Computed values

[r2SCAN with HSE06 band edges] MgO2Zn in Pmc21, orthorhombic, Cu in an interstitial position, an ordered alloy (remark: a lower state may be missing; less sure for a partly filled d or f shell; an unsure finite-size correction; the host's gap may be too narrow): transition level ε(+2/+1) measured from the VBM = 0.87 eV, transition level ε(+2/+1) measured down from the CBM = 3.00 eV
[DFT (r2SCAN)] non-crystalline In–Ga–Zn oxide with [In]:[Ga]:[Zn] = 1:4:1, O atom (bonded to 1 In and 2 Ga; 3.00 Å from the defect) at interstitial H (charge -1; as a hydroxyl; nearest metals Ga at 2.4 Å, Ga at 2.5 Å, Ga at 2.6 Å, Ga at 3.0 Å and In at 3.1 Å) (remark: such values missed their lab check; a learned potential made the glass; metals trap two of the electrons, and in HSE06 such forms are almost never as stable as charge +1): ¹⁷O C_Q = 5.29 MHz, quadrupolar asymmetry parameter η_Q = 0.47
[DFT (r2SCAN)] zincite (OZn), pair made of a substitutional Ag impurity at the Zn site and a substitutional Si impurity at the Zn site, charge +1, C1 symmetry, local vibrational mode: the 4th highest of 5, mostly of atoms other than the defect's Si (remark: its lab check passed, but had no case like this): ²⁸Si→³⁰Si isotope shift of the harmonic frequency for the defect's Si atom = -1.1 cm^-1
[r2SCAN on PBEsol geometries] Ir in Fm-3m, cubic, randomly distributed Ru_Ir substitutional defects, 12.0 per 100 lattice sites: density of states at the Fermi level = 0.85 states/(eV atom)
[hybrid DFT (HSE06)] interfacial N dangling bond backed by three Ga, with F added, in Al2O3/GaN(0001), 1.3 Å into the GaN from interface 2, the N face, (000-1), of GaN against Al2O3 (remark: one site in one model; the site was built around H, so may be tight; a lower structure may be missing; the passivant doesn't stay bonded at the defect; the defect moves or rebonds away from this site; not checked against measurements): E_pass (vs. F2 molecules, E_F at GaN midgap, exothermic if negative) = -1.74 eV, ΔE_r of passivation by HF releasing 1/2 H2 (ΔE_r < 0 exothermic), E_F = midgap of GaN = 1.16 eV
[harmonic transition-state theory on optB88-vdW//rev-vdW-DF2] reaction Rh(acac)(cod)* + O* → Rh(cyclo[CH2CH2CHCHCH2CHCHCH])(acac)* + OH* on Rh(211), acac: acetylacetonate, cod: 1,5-cyclooctadiene (remark: the same calculation in rev-vdW-DF2 missed its lab check on barriers; an adsorbate's ring lies on the surface, and has nearly left its metal; the barrier may be far too high, as the path may not begin at the reactant's lowest pose): log10 of the reverse rate constant in s⁻¹ at 300 °C, per site at unit coverages = -8.3
[optB88-vdW//rev-vdW-DF2] Al(C2H5)(acac)* → Al(C2H5)* + acac* on the Al-terminated NiAl(100) surface, acac: acetylacetonate (remark: this method puts whole depositions too far uphill): ΔE of reaction with adsorbates at infinite separation = 0.10 eV
[PBEsol on r2SCAN geometries] Os in P63/mmc, hexagonal, vacancy-assisted Mn migration, on Os's site, paired with a vacancy of Os: magnetic moment of the manganese atom in the minimum-energy configuration = 1.61 Bohr magnetons
[r2SCAN on r2SCAN+rVV10 geometries] amorphous Hf2Si2O5N2, one He atom, at one cell's lowest site, centred 2.55 Å from the nearest atom of the undisturbed glass, closest contact He to O 2.59 Å (remark: not checked against measurements; a learned potential made the glass; a structure isn't fully relaxed): solution energy (relative to the free gas, negative if bound) = 0.13 eV
[r2SCAN with half a core hole] amorphous ternary oxide containing indium and gallium in a mole ratio of 2 to 1, O atom (of those within 4 Å) whose 1s level changes most at an O vacancy (charge 0) (remark: such values missed their lab check; a learned potential made the glass; some sites may ionize in a larger cell; some sites aren't minima in HSE06; some sites include a lasting rearrangement of the glass): photon energy at which the O K-edge absorption cross-section rises to 0.25 Mb (mean of 29 sites, 1 eV broadening, calibrated on the experimental ZnO peak) = 531.45 eV, photon energy at which the O K-edge absorption cross-section rises to 0.25 Mb (lowest of 29 sites, 1 eV broadening, calibrated on the experimental ZnO peak) = 530.72 eV, highest O K-edge XAS onset energy among 29 sites (at a cross section of 0.25 Mb, broadened by 1 eV, aligned to the experimental ZnO peak) = 532.81 eV, site-to-site variation in the oxygen K-edge onset (1σ, 29 sites) = 0.52 eV, onset energy of oxygen K-shell absorption (0.25 Mb crossing, 1 eV spectral broadening, calibrated with the measured ZnO peak, average of the 4 atoms with bonds to 2 In and 1 Ga) = 531.06 eV, onset energy of oxygen K-shell absorption (0.25 Mb crossing, 1 eV spectral broadening, calibrated with the measured ZnO peak, average of the 6 atoms with bonds to 2 In and 2 Ga) = 531.76 eV
[DFT (r2SCAN)] amorphous ternary oxide containing indium and zinc in a mole ratio of 1 to 3, O atom (bonded to 2 In and 2 Zn at 1.99 to 2.21 Å), defect-free, quenched sample 6 (remark: such values missed their lab check; a learned potential made the glass): ¹⁷O C_Q = 3.49 MHz, quadrupolar asymmetry parameter η_Q = 0.85
[hybrid DFT (HSE06)] anatase O2Ti in I41/amd, tetragonal, pair made of a substitutional N impurity at the O site and a substitutional Y impurity at the Ti site, charge -1, spin 1/2, about C2v symmetry, nucleus: N with 2 Ti at 1.97 Å and 1 Y at 2.34 Å, part of the defect and with the most spin (remark: this charge is never the stable one): site-projected net spin of p character (PAW sphere) = 0.537 electrons
[PBEsol (partly with r2SCAN force constants) + T-matrix and Boltzmann transport] rock-salt MgO, substitutional Pd impurity at the Mg site, neutral, 2 unpaired electrons, 1e20 defects/cm³ (remark: the same calculation in r2SCAN missed its lab check; leaves out scattering by the defect's spin or reorientation): avg. phonon-defect scattering rate (ΔIFC only, f = 2 THz) = 0.15 ns⁻¹, avg. phonon-defect scattering rate (ΔIFC only, f = 3 THz) = 0.75 ns⁻¹, avg. phonon-defect scattering rate (ΔIFC only, f = 4 THz) = 2.3 ns⁻¹, avg. phonon-defect scattering rate (ΔIFC only, f = 6 THz) = 11 ns⁻¹, avg. phonon-defect scattering rate (ΔIFC only, f = 8 THz) = 39 ns⁻¹, avg. phonon-defect scattering rate (ΔIFC only, f = 12 THz) = 96 ns⁻¹
[r2SCAN+rVV10] clean bixbyite Sc2O3(111), ligand transfer O* + SF4 → O-SF3* + F*, which hands F to a top Sc atom (originally bonded to 5 O), 1.67 nm² cell (remark: the ligand ends on another atom): zero-point energy correction to the reaction energy, from separated reactants to product = 0.02 eV
[r2SCAN+rVV10] hydroxylated (001)-oriented monoclinic ZrO2 surface with 7.5 × 10¹⁴ bridging OH/cm², loss peak (mostly the bend of OH bonded to two Zr) in the infrared difference spectrum (after less before, reacting groups only, field normal to the surface, 20 cm-1 line width) of the step O-H* + HfCl4 → O-HfCl3* + HCl, 1.1 nm² cell (remark: not checked against measurements; the product may have lower forms): infrared (IR) absorption intensity lost per simulation cell, as for one line of the same height = 4.0 km/mol
[hybrid DFT (HSE06)] corundum (Al2O3), pair made of a substitutional Ca impurity at the Al site and Cu in an interstitial position, charge +2, spin 1, about C1 symmetry, nucleus: Ca with 6 O at 2.05 to 2.33 Å, part of the defect, 3.88 Å from the atom with the most spin (remark: the isotropic part lacks core polarization): smallest-magnitude principal value of the ⁴³Ca hyperfine tensor = -0.02 MHz, ⁴³Ca principal hyperfine constant A_2 (middle in magnitude) = -0.05 MHz, ⁴³Ca hyperfine tensor eigenvalue of largest absolute value = -0.99 MHz